First-principles data

According to harmonic transition-state theory on rev-vdW-DF2, the reaction Al(dmap)* → Al* + dmap* on Al/Ni-terminated NiAl(110) (dmap: 1-dimethylamino-2-propoxide) (remark: this method missed its lab check on barriers; DFT didn't follow the whole path) has a log10 of the forward rate constant in s⁻¹ (200 °C) of -5.7, a log10 of the forward rate constant in s⁻¹ (300 °C) of -2.6, a log10 of the forward rate constant in s⁻¹ (400 °C) of -0.3 and a log10 of the backward rate constant in s⁻¹ (300 °C, per site at unit coverages) of 8.3.

According to hybrid DFT (HSE06), the P21/c monoclinic phase of HfO2 with Ce dopants occupying 12.5% of cation sites (fully relaxed, single Hf28Ce4O64 SQS) has a mean static permittivity (at fixed strain) of 18.7, a lowest principal static permittivity (at fixed strain) of 16.2, a middle principal static permittivity (at fixed strain) of 19.1 and a highest principal static permittivity (at fixed strain) of 20.9.

At the r²SCAN+rVV10 level, tetrakis(ethylmethylamido)hafnium adsorbed on a full inhibitor layer of acetylacetone (enol) (bound by Hacac → C5H7O2* + ½ H2; 2.7 per nm²), less one molecule per cell, on bare Cu(111) (1.48 nm² cell) (remark: not checked against measurements) shows a molecular adsorption energy (negative if bound) of -1.17 eV.

According to transition-state theory on r²SCAN+rVV10, the reaction Ru(EtCp)2 → C14H17Ru* + H* (by C-H scission; Ru(EtCp)2 = bis(ethylcyclopentadienyl)ruthenium) at a full inhibitor layer of hexamethyldisilazane (bound by SiMe3(NHSiMe3) → Si2C6H18N* + ½ H2; 1.9 per nm²), less one molecule per cell, on Ru (0001), bare (1.57 nm² supercell, gas pressure 10 Pa) (remark: not checked against measurements; a higher saddle may lie on the way; other bonds change too; with estimated vibrations) has a log10 of the reverse rate constant in s⁻¹ (250 °C) of 6.0 and a log10 of the reaction probability per collision (250 °C) of 0.0.